Calculated properties

WVO4 (I41md) | MACE-MPA-0 (machine-learned potential) (remark: doubtful: it relaxed to a cell whose proportions differ from the given one's by over 8%) | lowest optical-branch frequency at the BZ center (negative for an imaginary mode): 114.7 cm⁻¹